Calculated properties

## AlN (wurtzite), Li content 12.5% and Si content 25% of cation sites, zero stress, one Al30Si12Li6N48 special quasirandom structure (SQS)
r2SCAN+rVV10 results
remark: the same calculation in HSE06 missed its lab check
computed VBM–CBM gap (counting any defect levels): 2.93 eV